Task: estimate the r2SCAN meta-GGA result for GdGe39PSe8S31 (space group P1, No. 1).
Answer: K_0 21 GPa

Q: What does r2SCAN+rVV10 give for Cs2GeTeSe2 (space group C2/m, No. 12)?
A: The E_f is -0.97 eV atom⁻¹.

Q: What does r2SCAN+rVV10 give for BiPb2NaSe4 (space group C2/m, No. 12)?
A: The rigidity modulus is 25 GPa and the Young's modulus of elasticity is 64 GPa.

Q: What does r2SCAN meta-GGA give for GaAu2Sc (space group Cmcm, No. 63)?
A: The V/N is 18.2 Å^3/atom.

Q: What does r2SCAN meta-GGA give for Os5W2SiB2 (space group P4/mbm, No. 127)?
A: The K_0 is 371 GPa.

Q: What does r2SCAN+rVV10 give for a neutral vacant Ca site in CaTl2Te2 (space group P-3m1, No. 164) (at the Ca-rich extreme)?
A: The formation energy E_f is 4.31 eV.

Task: estimate the HSE06 hybrid DFT result for LiLaMgAlN3 (space group C2/m).
Answer: E_f -1.05 eV atom⁻¹

Q: What does r2SCAN+rVV10 give for MgZnTe2 (space group P-4m2)?
A: The V/N is 30.8 Å^3/atom.